| Formula | Case | Method | Remark | Quadrupole coupling C_Q of ¹¹⁵In [MHz] | Field-gradient asymmetry η |
|---|---|---|---|---|---|
| amorphous InGaZnO4 | In atom (bonded to 6 O; 3.20 Å from the defect) at interstitial H (charge -1; as H on metal; nearest metals Ga at 1.6 Å, In at 2.5 Å, In at 2.8 Å, In at 3.1 Å and Ga at 3.2 Å) | r²SCAN | such values missed their lab check, which had only other elements; a learned potential made the glass; usually not the lowest form at this charge | -137 | 0.36 |